[HSE06-D3(BJ)//r2SCAN+rVV10 with a ωB97M-V cluster correction] H-covered 4H-SiC(0001) with one adatom bound to each topmost Si, etch step (*C)3Si• + SF4(g) → (*C)3SiF + SF3(g) (the dangling bond taking F from SF4), lateral cell size: 0.98 nm² (remark: not checked against measurements; on the hexagonally stacked one of this polytype's two terraces): ΔE_ads prior to reaction (< 0 when bound) = -0.23 eV, ΔE (separated reactants → adsorbed products) = -2.93 eV
[LAK on r2SCAN geometries] amorphous In₂O₃, In atom (bonded to 6 O; to 5 O without the defect; 2.68 Å from the defect) at interstitial H (charge -1; as a hydroxyl; nearest metals In at 2.6 Å, In at 2.7 Å, In at 2.7 Å, In at 2.9 Å and In at 2.9 Å) (remark: such values missed their lab check, which had only other elements; a learned potential made the glass; metals trap two of the electrons, and in HSE06 such forms are almost never as stable as charge +1; includes a lasting rearrangement of the glass): ¹¹⁵In nuclear quadrupole coupling constant (C_Q) = -205 MHz
[harmonic transition-state theory on rev-vdW-DF2] the reaction Si2H6* → 2 SiH3* on Si-terminated CoSi2(111) precovered with 9.9 Cl per nm², 1.12 nm² cell (remark: this method missed its lab check on clean surfaces' barriers; the surface itself rearranges; the layer has a lower arrangement that the search missed; the layer rearranges into a higher form than its reference, and a lower one may exist; may include a further rebuilding of the surface; no saddle, and the path may rise further): decadic logarithm of the forward rate coefficient in s⁻¹ at 200 °C = -30.7, decadic logarithm of the forward rate coefficient in s⁻¹ at 300 °C = -23.0, decadic logarithm of the forward rate coefficient in s⁻¹ at 400 °C = -17.6
[DFT-r2SCAN] Ge (Fd-3m), interstitial Ti at the Lomer edge dislocation, Burgers vector 1/2⟨110⟩, line along ⟨110⟩, glide plane (001), core structure: 5/7 ring, one defect per 16.1 Å of line (remark: the crystal between the cell's cores is strongly sheared): shortest interatomic distance to Ti at the core in charge state +1 = 2.64 Å, Löwdin atomic charge of Ti at the dislocation core (defect charge state +1) = 0.85 e, Hirshfeld magnetic moment of Ti at the dislocation core in charge state +1 = 0.93 Bohr magnetons, distance of the lowest-energy site from the dislocation core centre, charge state +1 = 1.6 Å, excess Voronoi cell volume in the defect-free core at its preferred segregation site (charge state +1) = 13.9 %
[rev-vdW-DF2] the reaction Ni(iPr-dad)2(g) + 3/4 [AlH(CH3)2]2(g) → NiAl(s) + 1/2 Al(CH3)3(g) + 4 CH3CH(CH3)NCH2(g) + 1/2 CH3CCH(g), iPr-dad: 1,4-diisopropyl-1,4-diazabutadiene (remark: this method missed its lab check, putting depositions too far uphill): reaction energy (electronic) = 1.52 eV, reaction free energy at 200 °C with each gas at 1 bar = -1.39 eV, reaction free energy at 300 °C with each gas at 1 bar = -1.98 eV, reaction free energy at 400 °C with each gas at 1 bar = -2.55 eV
[LAK ΔSCF on r2SCAN geometries] a-GaZnO (Ga:Zn = 5:1), Zn atom (with a share of the trapped electrons; neighbours O at 1.96, 2.00 and 2.09 Å; nearest metal Ga at 2.45 Å; 3.05 Å from the defect) at interstitial H (charge -1; as a hydroxyl; nearest metals Ga at 2.3 Å, Ga at 2.6 Å, Ga at 2.7 Å, Zn at 3.0 Å and Ga at 3.2 Å) (remark: not checked against measurements; a learned potential made the glass; metals trap two of the electrons; includes a lasting rearrangement of the glass; without the cell's charged background, about 0.2 eV higher per unit of positive charge): Zn 2p binding energy relative to the average for zinc in the defect-free film = -0.02 eV
[rev-vdW-DF2] AlH(CH₃)₂* dissociation to Al(CH₃)₂* and H* on the Al/Ir-terminated IrAl(110) surface at a preadsorbed Al coverage of 3.9 nm⁻², periodic surface cell of 1.02 square nanometres (remark: this method missed its lab check on clean surfaces' barriers; no saddle was found on the path): maximum energy along the proposed path relative to the separately adsorbed products = 1.20 eV, apparent barrier along the proposed path, referenced to the gas-phase reactant = -1.47 eV
[HISS] IGZO (P2/m), Mg_Zn–V_Zn center, ordered cations, spin moment of 1 μB in the +1 charge state and 0 μB in the 0 charge state (remark: one charge is never the lowest (negative U); from an extrapolated curve; such barriers missed their lab check, and real ones can be far lower): classical hole capture barrier at charge 0 from the configuration coordinate diagram = 0.01 eV
[RPBE//r2SCAN+rVV10] α-cristobalite SiO₂(101) surface with 4.9 single silanol groups/nm², reaction O-H* + Si3H8 → O-SiH2(SiH3)* + SiH4 (first ligand exchange), computational cell spanning 1.63 nm^2 (remark: not checked against measurements): ΔE_ads of the pre-reaction complex (negative when bound) = 0.33 eV, reaction energy after byproduct desorption, relative to the separated reactants = -0.58 eV, reaction energy from separated reactants to separated products at the most favorable site found = -0.49 eV, energy of the adsorbed products relative to the separated reactants, prior to desorption = -0.43 eV, volatile by-product desorption energy = -0.14 eV
[DFT-r2SCAN] amorphous multicomponent oxide with In, Ga and Zn cations in a mole ratio of 3:2:1, Ga atom (bonded to 4 O; 3.98 Å from the defect) at an O vacancy holding one H (charge +1; as H on metal; the missing O was bonded to 3 In; nearest metals In at 2.0 Å, In at 2.5 Å, In at 3.2 Å, In at 3.3 Å and Ga at 3.5 Å) (remark: such values missed their lab check; a learned potential made the glass): C_Q(⁷¹Ga) = 23.3 MHz, EFG asymmetry parameter η = 0.30
[r2SCAN on HSE06 geometries] HfO2 (Pca21), F on O's site next to Ti on Hf's site, charge +2, spin 1/2, on the O site with 3 Hf at a mean 2.10 Å, about C1 symmetry, nucleus: O with 3 Hf at 2.05 to 2.17 Å, 2.78 Å from the atom with the most spin (remark: the electron may be partly the host's own; in a test radical the isotropic part was over 25% off the all-electron value): ¹⁷O isotropic hyperfine coupling constant = -6.05 MHz, electron–nuclear dipolar coupling constant T for ¹⁷O (A∥ = A_iso + 2T) = -6.01 MHz
[PBEsol on HSE06 geometries] c-silicon, Au_Si–Te_Si center, charge +1, spin 1, about C3v symmetry, nucleus: Au with 3 Si at 2.40 Å and 1 Te at 2.74 Å, part of the defect and with the most spin (remark: transition-metal guests' couplings missed their lab check; the ground state is unsure; the orbital term is left out, and may be large): ¹⁹⁷Au isotropic hyperfine coupling constant = -19.4 MHz, b(¹⁹⁷Au) (A_∥ = A_iso + 2b) = -9.01 MHz
[harmonic transition-state theory on RPBE//rev-vdW-DF2] the reaction SiH3CH3* → SiH2CH3* + H* on Ni/Si-terminated NiSi(111) precovered with 1.7 CH2CHCH2 per nm², 1.16 nm² cell (remark: the reactant is unbound in this method, so this means little): decadic logarithm of the forward rate coefficient in s⁻¹ at 200 °C = 9.6, decadic logarithm of the forward rate coefficient in s⁻¹ at 300 °C = 9.9, decadic logarithm of the forward rate coefficient in s⁻¹ at 400 °C = 10.2
[RPBE on rescaled r2SCAN geometries] titanium diboride (P6/mmm), bound C–vacancy pair, with the vacancy on the Ti site,, C coordination: 3 B, host B off-site (remark: not checked against measurements): E_b of interstitial C to the vacancy (no ZPE, E_b > 0 for attraction) = 3.45 eV, C–vacancy binding energy (relative to interstitial C, positive for attraction, with r2SCAN ZPE correction) = 3.49 eV
[r2SCAN with HSE06 band edges + a hydrogenic model with r2SCAN's band mass] wurtzite InN (P63mc), Nb on In's site (remark: an unsure finite-size correction; less sure for a partly filled d or f shell; this method missed its lab check): double donor level (2+/+) above E_v = 0.66 eV, double donor level (2+/+) below E_c = 0.02 eV, donor level (+/0) above E_v = 0.67 eV, donor level (+/0) below E_c = 0.01 eV
[r2SCAN-D4//ωB97X-D3(BJ)] reaction of Ga(C₂H₅)₂(NH₂) with NH₃ to form Ga(C₂H₅)(NH₂)₂ and C₂H₆ in the gas phase: ΔH_r(T = 298 K) = -56.0 kJ/mol
[ωB97M-V/SMD//B3LYP-D4] Si-C bond cleavage of the SiF₃-CH₂Cl cluster by F⁻ in aqueous solution (pristine or plasma-exposed low-k film model), explicit solvation by 3 further H2O, 1 mol dm⁻³ etchant, by an associative mechanism (remark: this method missed its lab check; no saddle was found, so a constrained structure stands in for it): Gibbs free energy of the first transition state (Si-F bond formation) relative to the separated reactants at 25 °C = 29.3 kJ/mol
[DFT-PBEsol] FeSi2 (P4/mmm), randomly placed Si vacancies, 6.2 per 100 lattice sites, or 9% of the Si sites, begun with parallel moments (remark: not fully relaxed): approx. Fe share of PDOS(E_F) = 84 %, approx. Si share of PDOS(E_F) = 16 %
[HSE06-D3(BJ)//r2SCAN+rVV10] ZnF₂ (101) surface, in-plane supercell area: 1.32 nm2: HOMO level of the slab relative to vacuum = -9.40 eV, slab E_C relative to the vacuum level = -3.68 eV
[HSE06 (relaxed in HSE06)] H interstitial in amorphous In-Si-O (In:Si = 14:1), simulation cell of 152 atoms, sample ID 4 (remark: a learned potential made the glass; not checked against measurements; the RPA puts such levels lower in energy): position of the (+1/-1) defect level below the bottom of the conduction band (energetically most favourable site for each charge, hydride centres only at -1) = -1.41 eV, energy separation E_C − E_T for the +1/-1 transition between the lowest-energy sites of the two charge states = -0.87 eV
[r2SCAN+rVV10] bare zinc-blende ZnS(110), Mo atom (bonded to 2 O and 2 Cl, and to S of the surface) of intact adsorbed MoO2Cl2, 0.82 nm⁻² coverage: interatomic distance between bonded Mo and O atoms = 1.71 Å, smallest bonded Mo–Cl distance = 2.27 Å, longest Mo–Cl bond length = 2.31 Å, Mo–S bond length to the surface = 2.67 Å, height relative to the topmost heavy atom of the surface before adsorption = 1.8 Å
[RPBE] Sb_5 cluster on TiN(111) with F at 100% of the next-layer N sites, lowest-lying isomer found, unreacted with the support (remark: the same calculation in r2SCAN+rVV10 missed its lab check; an idealized termination): per-atom atomisation energy of the adsorbed cluster into gas-phase atoms, leaving the clean slab = 1.97 eV, E_frag (3 + 2 atoms, fragments adsorbed) = 2.05 eV
[PBEsol on r2SCAN geometries] titanium disilicide (Cmcm), W_Si defect, lowest-energy inequivalent site (remark: not checked against measurements): defect formation energy of dissolved W, chemical potentials fixed by bulk W and bulk Si = 1.99 eV
[r2SCAN+rVV10 on rescaled r2SCAN geometries] HfN (Fm-3m), interstitial P, most stable site, P takes a site of N and pushes that atom out, P next to 1 N, host N displaced off the lattice sites, P taken from PH3 with release of H2 (remark: not checked against measurements; the small cell strains the interstitial, raising its energy): E_sol (no ZPE) = 6.14 eV, energy of solution corrected for zero-point vibrations using r2SCAN frequencies = 5.99 eV